Relaxed structures from a DFT study of C on O's site next to Ti on In's site in In2O3 (Ia-3)

They can include metastable forms, forms that only their symmetry keeps from distorting, and reference structures, such as a clean host or a free molecule. Many lattices were held, and may come from another functional. Learned potentials proposed many of the starting structures, and made any amorphous part.

A supercell with the defect (1 C, 31 In, 47 O and 1 Ti atoms, charge +2, net moment 1 μB), relaxed in r2SCAN:
80
Lattice="0 10.157 0 0 0 -10.157 -10.157 0 0" pbc="T T T"
In -0.051 0.045 -10.096
In -10.125 5.107 -10.134
In -2.532 7.319 -10.108
In -7.544 7.884 -10.067
O -6.523 1.335 -9.21
O -3.633 3.749 -9.199
O -8.683 6.41 -9.108
O -1.435 8.865 -9.127
O -0.996 1.477 -8.819
O -9.181 3.648 -8.838
O -4.107 6.513 -8.818
O -6.03 8.744 -8.79
O -8.813 9.177 -8.832
O -3.749 0.978 -8.738
O -6.405 4.106 -8.738
O -1.334 6.063 -8.706
In -5.077 2.543 -7.976
In -10.154 7.62 -7.933
In -7.276 0.005 -7.633
In -2.219 0.033 -7.593
In -7.93 5.06 -7.599
In -2.882 5.08 -7.617
In -10.154 2.548 -7.282
In -5.074 7.613 -7.261
O -8.819 0.946 -6.518
O -1.34 4.108 -6.503
O -6.417 6.064 -6.492
O -3.74 9.182 -6.501
O -6.042 1.425 -6.438
O -4.115 3.655 -6.431
O -9.186 6.521 -6.364
O -0.956 8.728 -6.371
O -8.726 3.735 -6.06
O -1.41 1.333 -6.039
O -3.646 6.407 -6.025
O -6.527 8.838 -6.025
In -10.146 0.012 -5.072
In -5.057 0.014 -5.098
In -7.593 2.206 -5.117
In -2.555 2.868 -5.11
In -10.151 5.045 -5.103
In -5.1 5.068 -5.093
In -7.604 7.299 -5.064
In -2.565 7.958 -5.093
O -3.617 1.319 -4.105
O -6.531 3.753 -4.11
O -1.415 6.424 -4.034
O -8.746 8.8 -3.926
O -9.172 1.441 -3.763
O -0.969 3.651 -3.758
O -6.372 0.992 -3.678
O -3.764 4.095 -3.681
O -6.081 6.502 -3.722
O -4.091 8.727 -3.73
O -8.921 6.137 -3.61
O -1.259 9.071 -3.604
Ti -0.05 7.564 -3.154
In -5.067 2.545 -2.884
In -7.892 0.085 -2.596
In -2.232 5.011 -2.593
In -7.285 5.08 -2.538
In -2.877 10.134 -2.531
In -0.001 2.538 -2.212
In -5.073 7.608 -2.196
O -1.338 0.969 -1.433
O -8.803 4.071 -1.439
O -3.602 6.075 -1.423
O -6.575 9.134 -1.399
O -4.11 1.415 -1.347
O -6.034 3.656 -1.345
C -0.476 7.059 -1.271
O -9.695 8.078 -1.271
O -8.755 1.228 -0.992
O -1.409 3.816 -0.997
O -6.45 6.399 -0.964
O -3.714 8.818 -0.957
In -5.099 0.013 0.001
In -2.553 2.219 -0.013
In -7.61 2.874 -0.008
In -5.041 5.065 -0.003

A supercell with the defect (1 C, 31 In, 47 O and 1 Ti atoms, charge +2, net moment 1 μB), relaxed in HSE06:
80
Lattice="0 10.157 0 0 0 -10.157 -10.157 0 0" pbc="T T T"
In -5.099 0.017 -10.151
In -5.039 5.063 -10.156
In -0.055 0.06 -10.083
In -10.121 5.106 -10.136
In -2.533 7.322 -10.109
In -7.529 7.883 -10.06
O -6.527 1.334 -9.204
O -3.631 3.752 -9.192
O -8.675 6.41 -9.11
O -1.437 8.87 -9.128
O -1.005 1.483 -8.816
O -9.174 3.65 -8.84
O -4.099 6.513 -8.816
O -6.032 8.747 -8.783
O -8.815 9.172 -8.84
O -3.752 0.987 -8.735
O -6.401 4.099 -8.737
O -1.329 6.069 -8.71
In -5.077 2.544 -7.969
In -10.153 7.62 -7.936
In -7.28 0.006 -7.63
In -2.225 0.032 -7.593
In -7.925 5.063 -7.602
In -2.876 5.082 -7.615
In -10.154 2.551 -7.285
In -5.073 7.612 -7.259
O -8.823 0.952 -6.521
O -1.338 4.103 -6.501
O -6.413 6.066 -6.489
O -3.743 9.178 -6.496
O -6.049 1.424 -6.435
O -4.107 3.656 -6.43
O -9.179 6.522 -6.367
O -0.962 8.727 -6.374
O -8.725 3.738 -6.069
O -1.411 1.331 -6.048
O -3.644 6.407 -6.028
O -6.529 8.837 -6.028
In -10.149 0.012 -5.075
In -5.058 0.013 -5.096
In -7.595 2.21 -5.118
In -2.555 2.861 -5.111
In -10.15 5.044 -5.105
In -5.101 5.065 -5.093
In -7.604 7.299 -5.063
In -2.565 7.957 -5.09
O -3.619 1.316 -4.099
O -6.532 3.753 -4.105
O -1.413 6.42 -4.027
O -8.75 8.802 -3.923
O -9.168 1.44 -3.767
O -0.977 3.648 -3.762
O -6.373 0.997 -3.68
O -3.768 4.086 -3.684
O -6.087 6.499 -3.721
O -4.088 8.727 -3.728
O -8.92 6.136 -3.616
O -1.262 9.069 -3.61
Ti -0.052 7.561 -3.154
In -5.069 2.543 -2.881
In -7.89 0.086 -2.6
In -2.24 5.003 -2.599
In -7.285 5.078 -2.536
In -2.877 10.133 -2.528
In -0.001 2.538 -2.216
In -5.072 7.606 -2.197
O -1.341 0.976 -1.428
O -8.8 4.062 -1.44
O -3.596 6.077 -1.422
O -6.583 9.133 -1.392
O -4.108 1.415 -1.344
O -6.037 3.657 -1.342
C -0.467 7.061 -1.277
O -9.703 8.068 -1.283
O -8.762 1.223 -1.001
O -1.406 3.819 -1.006
O -6.438 6.399 -0.967
O -3.724 8.818 -0.961
In -2.557 2.225 -0.013
In -7.609 2.873 -0.008

A supercell with the defect (1 C, 31 In, 47 O and 1 Ti atoms, charge +2, net moment 1 μB), relaxed in PBEsol:
80
Lattice="0 10.157 0 0 0 -10.157 -10.157 0 0" pbc="T T T"
In -0.05 0.056 -10.087
In -10.127 5.112 -10.14
In -2.521 7.314 -10.117
In -7.533 7.887 -10.062
O -6.523 1.338 -9.207
O -3.634 3.751 -9.195
O -8.681 6.416 -9.107
O -1.43 8.867 -9.128
O -1.001 1.482 -8.815
O -9.18 3.656 -8.839
O -4.1 6.516 -8.821
O -6.027 8.75 -8.786
O -8.81 9.177 -8.835
O -3.747 0.983 -8.741
O -6.405 4.106 -8.741
O -1.332 6.065 -8.701
In -5.076 2.546 -7.977
In -10.153 7.622 -7.935
In -7.275 0.007 -7.631
In -2.218 0.035 -7.593
In -7.93 5.063 -7.6
In -2.881 5.083 -7.615
In -10.153 2.55 -7.281
In -5.073 7.612 -7.26
O -8.819 0.947 -6.515
O -1.341 4.104 -6.5
O -6.418 6.067 -6.488
O -3.74 9.182 -6.5
O -6.042 1.423 -6.439
O -4.112 3.658 -6.432
O -9.182 6.521 -6.363
O -0.959 8.731 -6.372
O -8.725 3.735 -6.064
O -1.405 1.333 -6.04
O -3.651 6.409 -6.028
O -6.527 8.838 -6.026
In -10.145 0.009 -5.068
In -5.054 0.015 -5.098
In -7.592 2.206 -5.118
In -2.554 2.869 -5.109
In -10.151 5.045 -5.105
In -5.102 5.067 -5.093
In -7.607 7.302 -5.061
In -2.565 7.958 -5.094
O -3.616 1.319 -4.101
O -6.53 3.752 -4.107
O -1.419 6.421 -4.04
O -8.755 8.794 -3.907
O -9.168 1.438 -3.763
O -0.969 3.653 -3.757
O -6.371 0.997 -3.683
O -3.761 4.094 -3.685
O -6.089 6.5 -3.722
O -4.088 8.728 -3.731
O -8.929 6.137 -3.607
O -1.257 9.064 -3.602
Ti -0.059 7.554 -3.156
In -5.064 2.547 -2.885
In -7.888 0.086 -2.596
In -2.228 5.014 -2.592
In -7.286 5.079 -2.538
In -2.877 10.13 -2.53
In -0.002 2.537 -2.212
In -5.073 7.607 -2.197
O -1.337 0.967 -1.43
O -8.802 4.068 -1.439
O -3.608 6.073 -1.425
O -6.572 9.135 -1.394
O -4.108 1.412 -1.349
O -6.035 3.66 -1.346
C -0.491 7.036 -1.271
O -9.715 8.041 -1.274
O -8.756 1.23 -0.995
O -1.408 3.809 -1.002
O -6.447 6.401 -0.968
O -3.715 8.815 -0.96
In -5.098 0.016 0
In -2.556 2.221 -0.016
In -7.609 2.878 -0.008
In -5.039 5.066 -0.004

A supercell with the defect (1 C, 31 In, 47 O and 1 Ti atoms, charge +2, net moment 1 μB), relaxed in RPBE:
80
Lattice="0 10.157 0 0 0 -10.157 -10.157 0 0" pbc="T T T"
In -0.049 0.045 -10.097
In -10.128 5.113 -10.142
In -2.516 7.31 -10.121
In -7.546 7.889 -10.07
O -6.533 1.331 -9.213
O -3.623 3.756 -9.201
O -8.677 6.407 -9.111
O -1.443 8.87 -9.129
O -0.994 1.488 -8.824
O -9.185 3.643 -8.844
O -4.104 6.525 -8.829
O -6.024 8.738 -8.795
O -8.815 9.179 -8.822
O -3.752 0.977 -8.733
O -6.4 4.111 -8.734
O -1.326 6.059 -8.695
In -5.076 2.545 -7.981
In -10.153 7.622 -7.934
In -7.274 0.004 -7.633
In -2.216 0.038 -7.592
In -7.932 5.059 -7.599
In -2.884 5.082 -7.617
In -10.152 2.547 -7.28
In -5.074 7.611 -7.262
O -8.825 0.94 -6.525
O -1.336 4.11 -6.511
O -6.415 6.064 -6.5
O -3.744 9.184 -6.513
O -6.037 1.432 -6.436
O -4.119 3.647 -6.427
O -9.187 6.532 -6.356
O -0.953 8.721 -6.364
O -8.716 3.738 -6.057
O -1.413 1.329 -6.032
O -3.639 6.401 -6.024
O -6.538 8.846 -6.022
In -10.144 0.008 -5.065
In -5.053 0.014 -5.099
In -7.59 2.2 -5.117
In -2.554 2.873 -5.109
In -10.151 5.046 -5.102
In -5.103 5.068 -5.093
In -7.607 7.302 -5.061
In -2.564 7.959 -5.095
O -3.604 1.315 -4.106
O -6.541 3.756 -4.111
O -1.425 6.423 -4.04
O -8.745 8.793 -3.913
O -9.171 1.448 -3.765
O -0.966 3.644 -3.761
O -6.364 0.987 -3.67
O -3.765 4.104 -3.673
O -6.082 6.511 -3.728
O -4.094 8.718 -3.738
O -8.931 6.129 -3.589
O -1.252 9.074 -3.585
Ti -0.056 7.559 -3.148
In -5.063 2.548 -2.886
In -7.893 0.083 -2.59
In -2.222 5.019 -2.588
In -7.288 5.08 -2.54
In -2.877 10.13 -2.533
In -0.002 2.537 -2.21
In -5.073 7.607 -2.196
O -1.329 0.964 -1.444
O -8.812 4.075 -1.448
O -3.614 6.074 -1.434
O -6.565 9.133 -1.404
O -4.111 1.422 -1.345
O -6.034 3.648 -1.342
C -0.492 7.05 -1.266
O -9.703 8.066 -1.259
O -8.745 1.225 -0.986
O -1.418 3.818 -0.992
O -6.463 6.395 -0.967
O -3.7 8.82 -0.958
In -5.098 0.013 -0.003
In -2.554 2.218 -0.017
In -7.612 2.877 -0.01
In -5.04 5.067 -0.007
